First-principles data

Q: What does DFT (PBEsol) give for the (110) face of Rb2AgNiF6 (Fm-3m, no. 225) (11.9 Å thin film)?
A: The surface energy is 0.43 J/m2.

Task: estimate the r2SCAN+rVV10+SOC result for the (100) face of LaGaAl3 (I4mm, no. 107) (6.4 Å thin film).
Answer: work function 4.05 eV

Q: What does r2SCAN meta-GGA give for CoNi3B4 (Pm, no. 6)?
A: The transverse speed of sound in a polycrystal is 4.165 km/s and the elastic Debye temperature is 697.9 K.

Task: estimate the WC result for Ca substituting for Ba (site 2 of 2) in Ba3ZrFe2O9 (P-3m1) (1 in 9) (remark: doubtful: it includes the strain energy of another functional's geometry).
Answer: substitution energy 0.51 eV

Task: estimate the optPBE-vdW result for the (10-10) face of Hf2Co3Ge (P63/mmc, no. 194) (8.6 Å thin film).
Answer: density of states within about 0.2 eV of the Fermi level 1.008 states/eV per atom

Task: estimate the r2SCAN meta-GGA result for LaY5N6 (C2/m, no. 12).
Answer: formation energy -1.87 eV/atom

Task: estimate the DFT (PBEsol) result for Re substituting for Mg in Mg2VO4 (Fd-3m) (1 in 8) (remark: doubtful).
Answer: density of states within about 0.4 eV of the Fermi level 0.396 states/eV per atom, spin polarisation near the Fermi level 77.67 %, net spin moment of the cell 3.001 μB and largest spin moment on one atom 0.842 μB

Task: estimate the HISS result for the (11-20) face of Y4N3 (R-3m, no. 166) (8.6 Å thin film) (remark: doubtful: it includes the strain energy of another functional's geometry).
Answer: surface energy 1.93 J/m2

Q: What does DFT (PBEsol) give for Mg3CdZn2Te6 (Cm, no. 8)?
A: The volume is 31.7 Å³/atom.

Q: What does HISS give for the (010) surface of MgCdZnSe3 (Imm2) (8.3 Å film)?
A: The theoretical smallest direct gap is 3.164 eV.

Task: estimate the r2SCAN meta-GGA result for Al at the Zn position (Al_Zn) in Sc4Ru2ZnGa (R-3m, no. 166) (on 1 of 4 sublattice sites).
Answer: density of states within about 0.4 eV of the Fermi level 0.503 states/eV per atom

Task: estimate the HSE06 hybrid DFT result for a neutral Y interstitial in Y2TeSe (P63/mmc) (32-atom cell).
Answer: density of states within about 0.4 eV of the Fermi level 0.444 states/eV per atom

Task: estimate the HSE12s result for the (010) face of SrSnS2 (P21/m, no. 11) (4.1 Å thin film).
Answer: theoretical band gap 2.53 eV

Task: estimate the PET-OMAD-S (machine-learned potential) result for Pt3Pb7 (Im-3m, no. 229).
Answer: volume 24.9 Å³/atom

Q: What does MS-B86bl give for the (100) face of Y2Mo2Ge2C (C2/m, no. 12) (13.7 Å thin film)?
A: The density of states within about 0.2 eV of the Fermi level is 0.448 states/eV per atom.

Task: estimate the MGGAC result for Mn at the Pt position (Mn_Pt) in platinum pernitride (Pa-3, no. 205) (25% Mn-doped).
Answer: net spin moment of the cell 3.001 μB and largest spin moment on one atom 3.300 μB